Computed values

1. BiRbS<sub>2</sub> (space group R-3m): r²SCAN volume 29 Å³ per atom
2. Ni<sub>2</sub>SiZr (space group P6<sub>3</sub>/mmc): PBE volume 14 Å³ per atom